Computed values

Ca9Te2Se (space group C2/m) by GGA-PBEsol → Debye temperature from elastic wave velocities 197.9 K
CoCuAl2 (space group Fm-3m) by GGA-PBEsol → Debye temperature from elastic wave velocities 493.1 K
ZnSrC₂N₄ (space group Cmcm, orthorhombic) by GGA-PBEsol → Debye temperature from elastic wave velocities 326.9 K
Ru₂GeAl (space group P4/mmm, tetragonal) by GGA-PBEsol → Debye temperature from elastic wave velocities 457.0 K
NaLaSe₂ (sodium lanthanum selenide) (space group P-3m1, trigonal) by GGA-PBEsol → Debye temperature from elastic wave velocities 207.3 K
Cs₂RbKCl₄ (cesium rubidium potassium chloride) (space group P2/m, monoclinic) by GGA-PBEsol → Debye temperature from elastic wave velocities 159.3 K
B₆N₅As (space group Pmm2, orthorhombic) by SevenNet-0 (machine-learned potential) → Debye temperature from elastic wave velocities 1060 K
MoNbCN (space group P21/m) by GGA-PBEsol → Debye temperature from elastic wave velocities 611.2 K
LiCuAl₂Te₄ (lithium copper aluminum telluride) (space group I-4, tetragonal) by GGA-PBEsol → Debye temperature from elastic wave velocities 215.8 K
In₆PAs₄Sb (space group Pmm2, orthorhombic) by GGA-PBEsol → Debye temperature from elastic wave velocities 232.9 K
Zn2Hg3STe4 (space group Cm) by MACE-MPA-0 (machine-learned potential) → Debye temperature from elastic wave velocities 163.7 K
AuK₅O₂Te (space group P4/mmm, tetragonal) by GGA-PBEsol → Debye temperature from elastic wave velocities 198.3 K
Ba₂PSbO₆ (space group Fm-3m, cubic) by GGA-PBEsol → Debye temperature from elastic wave velocities 469.9 K
Ca-Zn-Ga compound CaZnGa₂ (space group Cmcm, orthorhombic) by GGA-PBEsol → Debye temperature from elastic wave velocities 293.1 K
Ca-Pd-Mg-Zn compound Ca₄Pd₄MgZn (space group C2/m, monoclinic) by GGA-PBEsol → Debye temperature from elastic wave velocities 279.1 K
Ag₂MgSiSSe₃ (space group Cm, monoclinic) by GGA-PBEsol → Debye temperature from elastic wave velocities 211.8 K
Ga₂PbTe₄ (gallium lead telluride) (space group C2/m, monoclinic) by r²SCAN → Debye temperature from elastic wave velocities 144.4 K
GaAlS3 (space group R32) by GGA-PBEsol → Debye temperature from elastic wave velocities 444.9 K
W-Mo-Ru-Ag compound WMoRu₃Ag₃ (space group Amm2, orthorhombic) by GGA-PBEsol → Debye temperature from elastic wave velocities 364.2 K
KAuP2 (space group Cm) by GGA-PBEsol → Debye temperature from elastic wave velocities 187.6 K
Zn₃HgS₃Se (space group R3m, rhombohedral) by GGA-PBEsol → Debye temperature from elastic wave velocities 263.5 K
Zn₄HgCdS₂Te₄ (space group C222, orthorhombic) by LDA → Debye temperature from elastic wave velocities 215.2 K
Hf-Ni-Cu compound HfNiCu (space group I4mm, tetragonal) by GGA-PBEsol → Debye temperature from elastic wave velocities 321.9 K
Hf-Li-In compound Hf₂LiIn (space group P4/mmm, tetragonal) by HSE06 → Debye temperature from elastic wave velocities 253.5 K